Computed values

Crystal  System  Theory  Remark  Energy from the valence band maximum to the vacuum level (average of both surfaces) [eV]  χ (mean of both faces) [eV]
unsupported 8-cation-layer Hf0.5Zr0.5O2 (100) slab cleaved from the tetragonal P42/nmc phase  indexed on a 3.6 × 3.6 × 5.2 Å cell, Hf and Zr in alternate planes, with 1 H2O taken up on each face per 37 Å² cell  one-shot HSE06 on r2SCAN+rVV10 orbitals and geometries  not checked against measurements; it may have no barrier to the lower form; sensitive to the arrangement of H; only metastable; the k-mesh can miss a band edge  7.42  1.60